Compound & Case & Functional & Remark & BE(C 1s) − BE(C 1s, C bonded to 3 H and C in AcOH gas) [eV] \\
\hline
bare anatase TiO2(101) & C atom (bonded to 3 H and C) of intact adsorbed acetic acid, coverage 0.86 per nm² & PBEsol ΔSCF on r2SCAN+rVV10 geometries & not checked against measurements & -0.49 \\